Computed values

With HSE06, we obtain for a vacant B site (Va_B) in h-boron nitride (at the measured lattice, charge -2, spin 1/2, about Cs symmetry, nucleus: B with 3 N at 1.39 to 1.47 Å, 1.39 Å from the atom with the most spin, mean of 2 alike) (remark: in a test radical the isotropic part was over 25% off the all-electron value) a principal ¹¹B hyperfine value (smallest in size) of -1.16 MHz, a principal ¹¹B hyperfine value (middle in size) of -9.36 MHz, a principal ¹¹B hyperfine value (largest in size) of -13.2 MHz and a core-polarization part of the isotropic ¹¹B hyperfine coupling of 1.69 MHz.